First-principles data

We ran WC on a Hf substitutional on Sc in cubic ScNi2 (space group No. 227) (25% Hf substitution) (remark: doubtful: the average over energy may be far from the value at the Fermi level itself, and can even change the other way) and found that its density of states within about 0.4 eV of the Fermi energy is 0.755 states/eV per atom.
We ran DFT (r2SCAN) on tetragonal HfZrGe2O8 (space group No. 82) (remark: doubtful: it includes the strain energy of another functional's geometry) and found that its enthalpy of formation is -2.86 eV/atom.
We ran hybrid DFT (HSE06) on ilmenite-type MgSnO3(11-20) (10.7 Å thick) and found that its ionization energy is 7.83 eV.
When fluorite-type NiSi2 is calculated with DFT (PBE), the density of states within about 0.2 eV of the Fermi energy is 0.291 states/eV per atom and the average v_F is 6.712 10⁵ m/s.
We ran hybrid DFT (HSE06) on the (100) surface of BiTaTe4 (space group Pmn21) (7.7 Å film) and found that its ionization energy is 5.16 eV.
When orthorhombic PtPdSi2(100) (space group No. 31) (7.1 Å thick) is calculated with DFT (PBE), the mean nearest-neighbour (NN) spacing is 2.394 Å, the film thickness (nucleus to nucleus) is 5.230 Å and the smallest interatomic separation is 2.360 Å.
When monoclinic InGaAl2Se2S4 (space group No. 6) is calculated with r2SCAN+D3(BJ) (remark: doubtful: it includes the strain energy of another functional's geometry), the formation energy referenced to the Pm phases of InGaAl2Se6 and InGaAl2S6 is 11.09 meV/atom.
We ran PET-OMat-S (machine-learned potential) on hexagonal Zr3C2N(10-10) (space group No. 182) (14.6 Å thick) and found that its surface energy γ is 2.29 J/m².